r²SCAN predicts that He_i in Zr2CN4 [Immm] has a binding energy E_b of one inserted He atom of -0.06 eV, an excess volume of the cell with one added He atom over the pristine cell of 0.4 Å³ and a change in total magnetization of the cell upon insertion of one He atom of 0.00 Bohr magnetons.
r²SCAN predicts that He_i in ScHf2Ti6N11 (scandium hafnium titanium nitride) [Cm] has a binding energy E_b of one inserted He atom of -0.83 eV, an excess volume of the cell with one added He atom over the pristine cell of 1.9 Å³ and a change in total magnetization of the cell upon insertion of one He atom of 0.00 Bohr magnetons.
r²SCAN gives He_i in G-phase Co16Sc6Si7 a binding energy E_b of one inserted He atom of -1.25 eV, an excess volume of the cell with one added He atom over the pristine cell of 1.7 Å³ and a change in total magnetization of the cell upon insertion of one He atom of 0.00 Bohr magnetons.
r²SCAN predicts that He_i in wolframite-type MoMgO4 [P2/c] has a binding energy E_b of one inserted He atom of -1.38 eV, an excess volume of the cell with one added He atom over the pristine cell of 5.9 Å³ and a change in total magnetization of the cell upon insertion of one He atom of 0.00 Bohr magnetons.
r²SCAN gives He_i in Sc6Zr2WC8 (scandium zirconium tungsten carbide) [C2/m] (remark: in a cell of 17 atoms) a binding energy E_b of one inserted He atom of -0.52 eV and an excess volume of the cell with one added He atom over the pristine cell of 2.5 Å³.
r²SCAN gives He_i in Ba2Sc2O5 (barium scandium oxide) [Ima2] a binding energy E_b of one inserted He atom of -0.30 eV, an excess volume of the cell with one added He atom over the pristine cell of 1.5 Å³ and a change in total magnetization of the cell upon insertion of one He atom of 0.00 Bohr magnetons.
r²SCAN predicts that He_i in Mn3WN4 (manganese tungsten nitride) [Pmn2_1] has a binding energy E_b of one inserted He atom of -1.36 eV, an excess volume of the cell with one added He atom over the pristine cell of 4.5 Å³ and a change in total magnetization of the cell upon insertion of one He atom of 0.00 Bohr magnetons.
LAK gives He_i in KNbN2 (potassium niobium nitride) [P4_12_12] (remark: in a cell of 16 atoms) a binding energy E_b of one inserted He atom of -0.52 eV and an excess volume of the cell with one added He atom over the pristine cell of 2.8 Å³.
r²SCAN gives He_i in Ti2Pt3AuAl14 intermetallic [Amm2] (remark: in a cell of 20 atoms) a binding energy E_b of one inserted He atom of -1.26 eV and an excess volume of the cell with one added He atom over the pristine cell of 3.6 Å³.
r²SCAN gives He_i in HfMoO5 (hafnium molybdenum oxide) [C2/c] (remark: in a cell of 14 atoms) a binding energy E_b of one inserted He atom of -0.17 eV and an excess volume of the cell with one added He atom over the pristine cell of 15.0 Å³.
r²SCAN predicts that He_i in Ti6ON2 [P-31m] has a binding energy E_b of one inserted He atom of -2.56 eV, an excess volume of the cell with one added He atom over the pristine cell of 3.8 Å³ and a change in total magnetization of the cell upon insertion of one He atom of 0.00 Bohr magnetons.
r²SCAN gives interstitial He in Hf5Ti2N8 [C2/m] a binding energy E_b of one inserted He atom of -0.76 eV, an excess volume of the cell with one added He atom over the pristine cell of 1.5 Å³ and a change in total magnetization of the cell upon insertion of one He atom of 0.00 Bohr magnetons.
r²SCAN predicts that He_i in HfP2 (hafnium phosphide) [Pnma] has a binding energy E_b of one inserted He atom of -2.95 eV, an excess volume of the cell with one added He atom over the pristine cell of 6.4 Å³ and a change in total magnetization of the cell upon insertion of one He atom of 0.00 Bohr magnetons.
r²SCAN gives He_i in MgWO4 (magnesium tungsten oxide) [P-1] a binding energy E_b of one inserted He atom of -0.63 eV, an excess volume of the cell with one added He atom over the pristine cell of 11.1 Å³ and a change in total magnetization of the cell upon insertion of one He atom of 0.00 Bohr magnetons.
r²SCAN gives He_i in CaSc8Pt10 intermetallic [I4/m] a binding energy E_b of one inserted He atom of -0.63 eV, an excess volume of the cell with one added He atom over the pristine cell of 2.7 Å³ and a change in total magnetization of the cell upon insertion of one He atom of 0.00 Bohr magnetons.
r²SCAN predicts that He_i in Th7Co4Si9 (thorium cobalt silicide) [P-6] has a binding energy E_b of one inserted He atom of -0.89 eV, an excess volume of the cell with one added He atom over the pristine cell of 4.0 Å³ and a change in total magnetization of the cell upon insertion of one He atom of 0.13 Bohr magnetons.